Calculated properties

At the level of a mean-field microkinetic model on r²SCAN+rVV10//rev-vdW-DF2 (worse than guessing on published processes), thermal ALD of ruthenium on Ru(0001) with RuH₂(PF₃)₄ as the precursor, followed by HI and then H₂ (doses: 10 Pa for 2 s then 100 Pa for 10 s then 100 Pa for 10 s, with 5 s purges) (remark: this model missed its lab check; unlimited, CVD-like growth from an endless supply of gas) shows a net growth per cycle of ruthenium at a deposition temperature of 100 °C of 0.29 atoms/nm² and a net growth per cycle of ruthenium at a deposition temperature of 200 °C of 0.31 atoms/nm².